zinc-blende GaSb (F-43m, no. 216), Hᵢ, 1×10²⁰ cm⁻³ of defects in the -1 charge state, neglecting phonon-carrier scattering by r2SCAN + T-matrix and Boltzmann transport (remark: this method missed its lab check on dopants that give free carriers; the defect's scattering is probably a little low) → lattice thermal conductivity at 200 K 24.3 W/(m K), lattice thermal conductivity at 400 K 14.5 W/(m K), lattice thermal conductivity at 600 K 10.3 W/(m K)